Calculated properties

Q: What does r2SCAN give for an O atom (bonded to 1 In and 2 Ga; 3.51 Å from the defect) at interstitial H (charge +1; as a hydroxyl; nearest metals Ga at 2.3 Å, Ga at 2.5 Å, Ga at 2.5 Å, Ga at 2.9 Å and Zn at 3.0 Å) in amorphous phase of In-Ga-Zn-O with 2:3:1 cation stoichiometry (remark: such values missed their lab check; a learned potential made the glass; includes a lasting rearrangement of the glass)?
A: The electric quadrupole coupling constant C_Q of the O-17 nucleus is 5.19 MHz and the asymmetry parameter η of the electric field gradient tensor is 0.32.